Computed values

Task: estimate the HSE06 ΔSCF on r²SCAN+rVV10 geometries result for a surface O atom (bonded to H, Zn and Ga; donating an H bond to Br; 0.5 Å below the adsorbate-free surface's top heavy atom) beside reacted HBr (split into Br (on Ga) and H (on O)) on amorphous InGaZnO<sub>4</sub> surface at a coverage of 6.9 OH per nm² (coverage 0.86 × 10¹⁴ cm⁻²) (remark: its lab check passed, but had no case like this; one small patch, and a learned potential made the glass; the surface is metastable, as it has a lower form; other products may be lower).
Answer: E<sub>B</sub>(O 1s) (adsorbate-free surface E<sub>vac</sub> = 0, calibrated to one experimental line) 536.54 eV and O 1s chemical shift referenced to the substrate's own O 1s line 2.00 eV